Simulation summary

compound; symmetry; system; method; mean lasting moment of the Cr atoms by DMFT [μB]
SrCrF4; I4/mcm, #140; double counting: following, kelvin: 600; PBEsol+DMFT at 600 K; 3.9
Rb3CrF6; Fm-3m; double counting: following, kelvin: 600; PBEsol+DMFT at 600 K; 2.9
colquiriite-type LiSrCrF6; -; double counting: following, kelvin: 600; PBEsol+DMFT at 600 K; 2.9